Computed values

Calculations on a gold substitutional on copper in niobium copper silicide (Nb₄CuSi) [P4/mcc] (1 out of 4) with PET-MAD-S 1.6 (machine-learned potential) yield an energy of substitution of -0.27 eV.

Calculations on a zirconium substitutional on niobium in Nb-Ru-Al compound NbRu₂Al [Fm3̄m] (1 out of 8) with r2SCAN+rVV10 yield an energy of substitution of -0.21 eV.

Calculations on a bismuth substitutional on tellurium (site 3 of 3) in a sheet of ordered Sb₂S₀.₅Te₂.₅ (1 out of 10) with MACE-MPA-0 (machine-learned potential) (remark: doubtful: this method may have relaxed the cell to another structure than the given one) yield an energy of substitution of 0.85 eV.

Calculations on Pb substituting for P (site 1 of 5) in BeP2 [C2/c] (1 in 16) with vdW-DF2 (remark: doubtful: it includes the strain energy of another functional's geometry) yield an energy of substitution of 2.78 eV.

With HSE06 hybrid DFT, we obtain for Y substituting for Hf in Co2HfSi2 [I4/mmm] (1 in 5) (remark: doubtful: it includes the strain energy of another functional's geometry) an energy of substitution of -0.23 eV.

With DFT (PBEsol), we obtain for a chlorine substitutional on oxygen (site 2 of 6) in Ca₄LaB₃O₁₀ [Cm] (1 out of 20) an energy of substitution of 4.99 eV.

Calculations on a sulfur substitutional on selenium (next to 4 Zn) in CdZn₂Se₂Te [Cm] (1 out of 12) with PET-MAD-S 1.6 (machine-learned potential) yield an energy of substitution of -0.11 eV.

With HSE06 hybrid DFT, we obtain for P substituting for As in chalcopyrite CdGeAs2 [I-42d] (1 in 16) an energy of substitution of 0.03 eV.

With SCAN, we obtain for a zirconium substitutional on gallium in zinc-blende GaN [F4̄3m] (1 out of 16) (remark: doubtful: it includes the strain energy of another functional's geometry) an energy of substitution of -0.44 eV.

With HSE06 hybrid DFT, we obtain for a strontium substitutional on lanthanum (next to 3 As, 2 Bi and 1 Sb) in La₄As₂SbBi [P2/m] (1 out of 16) (remark: doubtful: it includes the strain energy of another functional's geometry) an energy of substitution of 1.39 eV.

Calculations on a gold substitutional on platinum in V-Pt-In compound V₆PtIn [Pm3̄] (1 out of 4) with DFT (PBEsol) yield an energy of substitution of 1.43 eV.

Calculations on a titanium substitutional on tungsten (next to 4 Mo and 4 W) in Nb-W-Mo compound NbW₂Mo [F4̄3m] (1 out of 16) with PET-OMat-S (machine-learned potential) yield an energy of substitution of -0.02 eV.

With DFT-LDA, we obtain for a magnesium substitutional on silver in Ca-Ag-Al compound Ca₂AgAl₇ [P4mm] (1 out of 4) (remark: doubtful: it includes the strain energy of another functional's geometry) an energy of substitution of 1.14 eV.

With PET-OMat-S (machine-learned potential), we obtain for a mercury substitutional on cadmium (site 2 of 4) in Cd₄Zn₂S₃Te₃ [P3m1] (1 out of 12) an energy of substitution of 0.92 eV.

With DFT (PBEsol), we obtain for a tin substitutional on silicon (site 2 of 2) in AuSiAs [P1] (1 out of 12) an energy of substitution of 0.38 eV.

Calculations on a cadmium substitutional on tin in Ca-La-Pt-Sn compound CaLaPt₄Sn₂ [P6̄m2] (1 out of 8) with r2SCAN+D3(BJ)-ATM yield an energy of substitution of 0.59 eV.

With r2SCAN+rVV10, we obtain for a titanium substitutional on copper in chalcostibite CuSbS₂ (1 out of 8) (remark: doubtful: it includes the strain energy of another functional's geometry) an energy of substitution of -0.61 eV.

With r2SCAN+D3(BJ), we obtain for a silicon substitutional on gallium (site 2 of 3) in Ga₃Al₅As₇Sb [Cm] (1 out of 6) (remark: doubtful) an energy of substitution of 1.67 eV.

With r2SCAN meta-GGA, we obtain for a phosphorus substitutional on oxygen (site 2 of 4) in barium titanium oxide (Ba₄Ti₃O₁₀) [Fmm2] (1 out of 20) an energy of substitution of 5.46 eV.

With DFT (PBEsol), we obtain for Ag substituting for Cu in MgCu2SiS4 [Pmn21] (1 in 8) an energy of substitution of 0.44 eV.

Calculations on a boron substitutional on silicon (site 1 of 4) in Ge₂Si₂C [Imm2] (1 out of 20) with DFT-LDA (remark: doubtful: it includes the strain energy of another functional's geometry) yield an energy of substitution of -0.58 eV.

With SevenNet-l3i5 (machine-learned potential), we obtain for Ta substituting for Ti in TiNb6Ga [Amm2] (1 in 4) an energy of substitution of 0.17 eV.

With N12, we obtain for an antimony substitutional on titanium in titanium gallium nitride (Ti₂GaN) [P6₃/mmc] (1 out of 16) (remark: doubtful: it includes the strain energy of another functional's geometry) an energy of substitution of 4.65 eV.

With PET-OMat-S (machine-learned potential), we obtain for a tungsten substitutional on niobium in Z phase (NbCrN) (1 out of 8) an energy of substitution of 1.44 eV.